| crystal | theory | remark | thermochemical threshold at 0 K [eV] |
|---|---|---|---|
| gas-phase dissociative electron attachment e⁻ + Ti(NMe2)2(OH) → Ti(NMe2)(OH) + NMe2⁻ | r²SCAN-D4//ωB97X-D3(BJ) | not checked against measurements | 3.05 |
| gas-phase dissociative electron attachment e⁻ + In(NMe2)3 → In(NMe2)2⁻ + NMe2 | ωB97M-V//ωB97X-D3(BJ) | not checked against measurements | 0.32 |